{"formula": "Cu2O", "sg": "Pn-3m, no. 224", "case": "hydrogen interstitial, μ_tot(q = +1) = 0 μB, μ_tot(q = 0) = 1 μB, q = 0 in a metastable atomic configuration", "xc": "HISS", "mass-weighted displacement ΔQ between the charge states (+1/0) [amu^½ Å]": 12.25, "largest displacement of an atom between the charge states (+1/0) [Å]": 0.97}